Simulation summary

Calculations on Cl randomly substituted for Rh in rhodium (Fm-3m, #225) (2.9 per 100 lattice sites) with DFT (PBEsol) yield a typical Cl–Cl NN distance of 3.92 Å, a typical nearest-neighbor distance from Cl to Rh of 2.35 Å and a typical Rh–Rh NN distance of 2.65 Å.